Calculated properties

We ran LDA on LiSrAs [P63/mmc] and found that its electron effective mass is 0.38 mₑ.
When Pt3Sn2Pb [R32] is calculated with r2SCAN, the density of states within about 0.4 eV of the Fermi energy is 0.383 states/eV per atom, the highest zone-center phonon frequency of the computed cell is 181.1 1/cm and the energy relative to the composition-weighted average of PtSn and PtPb in their P63/mmc forms is 5.518 meV per atom.
When ordered In0.8Al0.2As0.2Sb0.8 [R3m] is calculated with PBEsol, the formation energy per atom is -0.09 eV per atom.
When V2GaC [R3m] is calculated with PET-OMat-S (machine-learned potential) (remark: without LO-TO splitting), the highest Γ-point phonon frequency is 692 1/cm.
When ordered In0.5Al0.5P0.5As0.5 [P3m1] (-4.5% [1-100] uniaxial strain, lateral dimensions fixed) is calculated with GFN1-xTB (tight binding), the strain energy is 9.758 meV per atom and the uniaxial stress σ (positive in tension) is -2.539 GPa.
We ran r²SCAN+SOC on GePb2 [P3m1] and found that its atomic volume is 35.2 Å³/atom.
We ran LDA (VWN) on CrIr3 [Pm-3m] (biaxially strained by +0.75% in the (110) plane) and found that its density of states within about 0.2 eV of the Fermi energy is 0.764 states/eV per atom, its mean Fermi velocity ⟨v_F⟩ is 5.337 10⁵ m/s, its spin polarization around the Fermi energy is 40.15 % and its maximum local spin moment is 1.531 μ_B.
When Na2TeF6 [P-31m] is calculated with r2SCAN (remark: doubtful), the directional harmonic mean hole mass ⟨1/m_h*⟩⁻¹ is 2.648 mₑ.